Simulation summary

With ωB97M-V//ωB97X-D3(BJ), we obtain for gaseous VCl3(NiPr2) (name: trichloro(diisopropylamido)vanadium) (remark: spin-contaminated) a V 3d weight in the hole orbital created by vertical ionization of 75 %, a Cl 3p weight in the hole orbital created by vertical ionization of 20 % and an RMS radius of the vertically ionized orbital of 1.3 Å.